Computed values

| Compound | Space group | Case | Theory | Average displacement of first-nearest-neighbor atoms away from the defect site [Å] | Maximum change in position of a host atom [Å] |
|---|---|---|---|---|---|
| Ga8P3As5 | P2, monoclinic | neutral gallium-on-arsenic antisite (site 2 of 3), 32-atom host supercell | r2SCAN meta-GGA | -0.005 | 0.089 |